First-principles data

We ran HSE06 at r2SCAN's lattice on Al_In in bixbyite indium(III) oxide (defect charge 0, S6 point symmetry) and found that its mean separation of the defect's aluminum atom from 6 neighbouring oxygen atoms is 1.991 Å.